Computed values

DFT-r2SCAN gives Sr2MgWO6 (C2/m) a V/N of 12.4 Å³/atom.
DFT-r2SCAN predicts that BaMgIrGa₂ (P4/mmm, no. 123) has a V/N of 23.7 Å³/atom.
r²SCAN+U+rVV10 predicts that RbTi₂Cl₈ (P1̄, no. 2) has a V/N of 28.7 Å³/atom.
r²SCAN+rVV10 gives LiH₂SeI (Pmma, no. 51) a V/N of 20.8 Å³/atom.